DFT results

[HSE06] tellurium monoxide (TeO) [P42/mmc]: theoretical density = 6.49 g/cm^3, energy relative to competing phases = 689 meV/atom; vs measured: TeO (amorphous): density 5.68 g/cm³
[r2SCAN+U] magnesium iron fluoride MgFe2F6 [Pnnm]: theoretical density = 3.73 g/cm^3, energy relative to competing phases = 87 meV/atom
[r2SCAN] lithium copper aluminum silicide Li4CuAlSi2 [P-4m2]: theoretical density = 2.72 g/cm^3, E_coh per atom = 3.17 eV per atom, DOS at the Fermi level = 0.008 per eV per atom
[r2SCAN] Li6La3Bi3Te4O24 [I4132]: theoretical density = 6.47 g/cm^3, energy relative to competing phases = 1 meV/atom, E_coh per atom = 4.66 eV per atom
[revTPSS] Fe3Rh [I4/mmm]: theoretical density = 9.52 g/cm^3, DOS at the Fermi level = 0.71 per eV per atom
[r2SCAN+rVV10] lead bismuth selenide PbBi4Se [P3m1]: theoretical density = 9.19 g/cm^3, energy relative to competing phases = 60 meV/atom, E_coh per atom = 2.83 eV per atom, DOS at the Fermi level = 0.03 per eV per atom
[r2SCAN] BaSrHgGe [Imma]: theoretical density = 6.22 g/cm^3, energy relative to competing phases = 42 meV/atom, E_coh per atom = 2.66 eV per atom, DOS at the Fermi level = 0.45 per eV per atom
[PBEsol] strontium calcium nickel hydride SrCaNi2H6 [Fm-3m]: theoretical density = 4.65 g/cm^3, energy relative to competing phases = 10 meV/atom, DOS at the Fermi level = 0.19 per eV per atom
[r2SCAN] Ca2AlSbO6 [P21/c]: theoretical density = 4.90 g/cm^3, energy relative to competing phases = -11 meV/atom, E_coh per atom = 5.53 eV per atom
[r2SCAN+rVV10] SrAlGeN3 [Cc]: theoretical density = 4.85 g/cm^3, E_coh per atom = 5.12 eV per atom
[r2SCAN+D4] Bi2Ge4Te5Se2 [Cm]: theoretical density = 6.57 g/cm^3, energy relative to competing phases = 43 meV/atom
[r2SCAN+rVV10] potassium pentavanadate (K3V5O14) [P-1]: theoretical density = 3.05 g/cm^3, energy relative to competing phases = 37 meV/atom, E_coh per atom = 5.59 eV per atom
[r2SCAN+U] Cu2(NH3)4SO4 [I-42d]: theoretical density = 2.17 g/cm^3, energy relative to competing phases = 37 meV/atom
[r2SCAN] cubic pyrochlore silver antimonate: theoretical density = 6.78 g/cm^3, energy relative to competing phases = -54 meV/atom, E_coh per atom = 3.94 eV per atom
[r2SCAN] CoNi3Be5 [P3m1]: theoretical density = 6.02 g/cm^3, energy relative to competing phases = 50 meV/atom, E_coh per atom = 4.53 eV per atom, DOS at the Fermi level = 0.32 per eV per atom
[r2SCAN] Sc2B2Se [P-6m2]: theoretical density = 4.62 g/cm^3, energy relative to competing phases = 137 meV/atom, E_coh per atom = 5.74 eV per atom, DOS at the Fermi level = 0.39 per eV per atom
[PBEsol] BeGa2O4 [I-42d]: theoretical density = 5.01 g/cm^3, energy relative to competing phases = 45 meV/atom
[r2SCAN] SrLaC4 [C2/m]: theoretical density = 4.25 g/cm^3, E_coh per atom = 6.24 eV per atom, DOS at the Fermi level = 0.19 per eV per atom
[r2SCAN] zinc manganese iron nitride ZnMn4Fe3N8 [P-4m2]: theoretical density = 5.40 g/cm^3, energy relative to competing phases = 50 meV/atom, E_coh per atom = 4.47 eV per atom, DOS at the Fermi level = 0.28 per eV per atom
[r2SCAN+rVV10] CuAlGeSiN4 [Pc]: theoretical density = 4.97 g/cm^3, E_coh per atom = 5.30 eV per atom
[r2SCAN+U] TlVTeO6 [Ima2]: theoretical density = 6.26 g/cm^3, energy relative to competing phases = -13 meV/atom
[r2SCAN+rVV10] lithium cadmium gallium arsenide LiCdGa3As4 [P-43m]: theoretical density = 5.26 g/cm^3, E_coh per atom = 3.11 eV per atom
[r2SCAN+rVV10] Na2B14P2O4N15H3 [P-1]: theoretical density = 2.16 g/cm^3, energy relative to competing phases = 41 meV/atom, E_coh per atom = 6.13 eV per atom
[r2SCAN] cubic magnesium germanide: theoretical density = 3.12 g/cm^3, energy relative to competing phases = -101 meV/atom, E_coh per atom = 2.79 eV per atom; vs measured: density 3099 kg/m³ (antifluorite)